DFT results

When Nb8CuCa7F48 (P-1) is calculated with DFT-r2SCAN, the rigidity modulus is 8 GPa and the Young's modulus E is 14 GPa.
We ran r2SCAN+rVV10 on Sn2Pb2La5 (Cmce) and found that its rigidity modulus is 20 GPa and its Young's modulus E is 54 GPa.
We ran r2SCAN+rVV10 on MgCd3S4 (Pmn21) and found that its rigidity modulus is 17 GPa and its Young's modulus E is 46 GPa.
We ran DFT-r2SCAN on W3Al4Ge2 (C2) and found that its rigidity modulus is 108 GPa and its Young's modulus E is 272 GPa.
When gamma-AlBaF5 (P2_1) is calculated with DFT-r2SCAN, the rigidity modulus is 25 GPa and the Young's modulus E is 65 GPa.
We ran r2SCAN+U on V2Ni2SrO8 (I4_1cd) and found that its rigidity modulus is 52 GPa and its Young's modulus E is 132 GPa.
We ran DFT-r2SCAN on GaInTe3 (Cc) and found that its rigidity modulus is 14 GPa and its Young's modulus E is 36 GPa.
When Pb3Gd (Pm-3m) is calculated with DFT-r2SCAN, the rigidity modulus is 12 GPa and the Young's modulus E is 33 GPa.
We ran DFT-r2SCAN on SnGaMg5 (C2/m) and found that its rigidity modulus is 28 GPa and its Young's modulus E is 70 GPa.
When AlCdCuTe3 (Cm) is calculated with DFT-r2SCAN, the rigidity modulus is 21 GPa and the Young's modulus E is 56 GPa.
When VTi2ZrC4 (Cmmm) is calculated with DFT-r2SCAN, the rigidity modulus is 194 GPa and the Young's modulus E is 468 GPa.
When Ir4SrB4 (P4_2/n) is calculated with DFT-r2SCAN, the rigidity modulus is 86 GPa and the Young's modulus E is 230 GPa.
When Nb5Si3 (I4/mcm) is calculated with DFT-PBEsol, the rigidity modulus is 133 GPa and the Young's modulus E is 329 GPa. Measurements on it find a Young's modulus of 330 GPa.
When AuLa3O (Pnma) is calculated with DFT-r2SCAN, the rigidity modulus is 25 GPa and the Young's modulus E is 66 GPa.
We ran DFT-r2SCAN on Rh4Si5 (P21/m) and found that its rigidity modulus is 102 GPa and its Young's modulus E is 261 GPa.
When SrCu2O4 (I41/a) is calculated with DFT-PBEsol, the rigidity modulus is 45 GPa and the Young's modulus E is 120 GPa.
When ordered Ta0.5Nb0.5C (R-3m) is calculated with DFT-r2SCAN, the rigidity modulus is 224 GPa and the Young's modulus E is 547 GPa.
We ran DFT-r2SCAN on Nb5Sr2O9 (P4/mmm) and found that its rigidity modulus is 109 GPa and its Young's modulus E is 277 GPa.
We ran r2SCAN+rVV10 on Al3AuSc2 (Pmm2) and found that its rigidity modulus is 67 GPa and its Young's modulus E is 163 GPa.
We ran r2SCAN+D4 on AgP3Se6 (C2) and found that its rigidity modulus is 11 GPa and its Young's modulus E is 28 GPa.
We ran DFT-r2SCAN on GdClF2 (Cmcm) and found that its rigidity modulus is 38 GPa and its Young's modulus E is 98 GPa.
We ran r2SCAN+U on Mn2CoLi3O6 (C2) and found that its rigidity modulus is 73 GPa and its Young's modulus E is 183 GPa.
When TiSe5 (Cmcm) is calculated with r2SCAN+D4, the rigidity modulus is 15 GPa and the Young's modulus E is 39 GPa.
We ran DFT-r2SCAN on ordered MgGa0.25Al0.75CrS4 (P2/m) and found that its rigidity modulus is 38 GPa and its Young's modulus E is 99 GPa.
When HgCd3Te4 (P-43m) is calculated with r2SCAN+rVV10, the rigidity modulus is 13 GPa and the Young's modulus E is 37 GPa.
When VCu3Se4 (I-42m) is calculated with DFT-r2SCAN, the rigidity modulus is 19 GPa and the Young's modulus E is 52 GPa.
When Cu7Ag (Fm-3m) is calculated with DFT-r2SCAN, the rigidity modulus is 52 GPa and the Young's modulus E is 140 GPa.
We ran DFT-r2SCAN on Ti4CO (I4_1md) and found that its rigidity modulus is 107 GPa and its Young's modulus E is 272 GPa.
When Gd4O7BCl (P2_1/c) is calculated with DFT-r2SCAN, the rigidity modulus is 47 GPa and the Young's modulus E is 123 GPa.
When Ba2CoO4 (P21/c) is calculated with r2SCAN+U, the rigidity modulus is 31 GPa and the Young's modulus E is 81 GPa.
We ran r2SCAN+rVV10 on Bi2InTe4 (R-3m) and found that its rigidity modulus is 14 GPa and its Young's modulus E is 36 GPa.
We ran DFT-r2SCAN on SnPb3Te4 (P4/mmm) and found that its rigidity modulus is 27 GPa and its Young's modulus E is 67 GPa.